First-principles data

Within r²SCAN+U+rVV10, RbNiRhCl6 [P312, No. 149] is found to have a magnetization M of 0.2 μB/atom. Within r2SCAN meta-GGA, Rb3La3NpO8 [R-3m, No. 166] is found to have a magnetization M of 0.2 μB/atom. TiCoIrIn [F-43m, No. 216] was studied in r2SCAN meta-GGA, where its magnetization M equals 0.0 μB/atom. Within r2SCAN meta-GGA, Y4NiBi [P21/m] is found to have a magnetization M of 0.1 μB/atom. Within r²SCAN+U, TlCu(SeO4)(OH) [P2_1/m, No. 11] is found to have a magnetization M of 0.0 μB/atom. Pd2RuO6 [P4_2/mnm, No. 136] was studied in r2SCAN meta-GGA, where its magnetization M equals 0.2 μB/atom. Ca2Ni2Sn [Cmmm, No. 65] was studied in r2SCAN meta-GGA, where its magnetization M equals 0.0 μB/atom. Within r²SCAN+rVV10, C32H22CuN8O4S4 [P1] is found to have a magnetization M of 0.0 μB/atom. Within r2SCAN meta-GGA, Ti2Mn2CoIrSi2 [P-4m2, No. 115] is found to have a magnetization M of 0.0 μB/atom. Within r2SCAN meta-GGA, Sc2Mn3Ni [P63/mmc] is found to have a magnetization M of 0.4 μB/atom. FrLuMnSe3 [Cmcm, No. 63] was studied in r²SCAN+rVV10, where its magnetization M equals 0.0 μB/atom. BaFeN3 [Pmc21] was studied in r2SCAN meta-GGA, where its magnetization M equals 0.0 μB/atom. Within r²SCAN+U, SrLaVO4 [Cc, No. 9] is found to have a magnetization M of 0.0 μB/atom. Within r2SCAN meta-GGA, TiMnNi2Ir2Al2 [P-4m2, No. 115] is found to have a magnetization M of 0.6 μB/atom. Within r²SCAN+rVV10, TlZn2NpBr8 [R-3, No. 148] is found to have a magnetization M of 0.3 μB/atom. CuCr2WO8 [Cmmm, No. 65] was studied in r²SCAN+U, where its magnetization M equals 0.2 μB/atom.